{"compound": "Sc2Ge2Te5", "space_group": "P-3m1", "method": "r2SCAN+SOC", "electron effective mass [m0]": 0.20}